{"formula": "low-density amorphous InGaZnO4 (4.75 g/cm³)", "case": "Zn atom (neighbours O at 1.90, 1.93 and 1.94 Å; H at 1.76 Å; nearest metal Zn at 2.92 Å; 1.76 Å from the defect) at interstitial H (charge 0; as H on metal; nearest metals Zn at 1.8 Å, Zn at 1.8 Å, In at 2.7 Å, Ga at 2.9 Å and In at 3.1 Å)", "xc": "r2SCAN meta-GGA", "remark": "a learned potential made the glass; the structure isn't a minimum in HSE06; this form is never the stable one in HSE06", "local s spin magnetization inside the PAW sphere [electrons]": -0.002, "p-orbital spin population in the atom's PAW sphere [electrons]": 0.020, "on-site d spin population (PAW sphere) [electrons]": 0.048}
{"formula": "sinoite (disilicon dinitride oxide)", "case": "fluorine replacing nitrogen", "xc": "DD-RSH-CAM", "d_min(F–Si), q = +2 [Å]": 1.74, "displacement of F from the lattice site in charge state +2 [Å]": 0.30, "d_min(F–Si), q = 0 [Å]": 1.57, "displacement of F from the lattice site in charge state 0 [Å]": 1.47, "d_min(F–Si), q = -1 [Å]": 1.73, "displacement of F from the lattice site in charge state -1 [Å]": 1.70}
{"formula": "methylated a-SiO2 (SiOCH model) with 2.8 Si-CH3 and 1.4 OH per nm²", "case": "RuO4 adsorbed on a full inhibitor layer of butanoic acid (bound by nPrCOOH + OH* → C4H7O2* + H2O; 0.7 per nm²), 1.45 nm² cell, gas at 10 Pa", "xc": "transition-state theory on r2SCAN+rVV10", "remark": "not checked against measurements; one patch of a glass that a learned potential made; the slab may have a lower form; with estimated vibrations", "log₁₀ of the equilibrium fractional surface coverage of the undissociated molecule at 250 °C, reactions excluded": -7.8}
{"formula": "Ti_ad on free-standing ML 2H-MoTe2", "xc": "dielectric-dependent range-separated hybrid r2SCAN", "remark": "the defect holds the carrier little better than the perfect sheet does; the same atoms are lower as another defect; such values missed their lab check", "(0/−1) charge transition level above the VBM [eV]": 1.70, "(0/−1) charge transition level below the CBM [eV]": 0.21, "defect level ε(0/-1) with respect to the vacuum level [eV]": -3.70}